Computed values

At the r2SCAN level, a Hg-for-In substitution (HgIn) in bixbyite indium oxide (space group No. 206) (net charge -1, at the In lattice position having 6 O atoms 2.13 to 2.23 Å away) (remark: such values missed their lab check, which had only other elements) shows an In 3d core-electron binding energy shift ΔCEBE referenced to defect-free bulk (initial-state model, mean of 6 atoms at a distance of 3.4 Å from the defect centre) of -0.41 eV and an In 3d core-electron binding energy shift ΔCEBE referenced to defect-free bulk (initial-state model, mean of 3 atoms at a distance of 3.8 Å from the defect centre) of -0.31 eV.
At the r2SCAN level, an interstitial O atom (O_i) in cubic indium phosphide (space group No. 216) (defect charge of 0) (remark: such values missed their lab check, which had only other elements; one k-point can split like atoms by about 0.3 eV) shows an In 3d binding energy shift relative to defect-free bulk in the initial-state approximation (single atom 3.5 Å from the defect centre) of -0.18 eV, a P 2p binding energy shift relative to defect-free bulk in the initial-state approximation (single atom 3.7 Å from the defect centre) of 0.02 eV, an In 3d binding energy shift relative to defect-free bulk in the initial-state approximation (single atom 3.8 Å from the defect centre) of 0.06 eV, a P 2p binding energy shift relative to defect-free bulk in the initial-state approximation (single atom 3.8 Å from the defect centre) of 0.02 eV, an In 3d binding energy shift relative to defect-free bulk in the initial-state approximation (single atom 3.9 Å from the defect centre) of 0.06 eV and a P 2p binding energy shift relative to defect-free bulk in the initial-state approximation (single atom 3.9 Å from the defect centre) of 0.08 eV.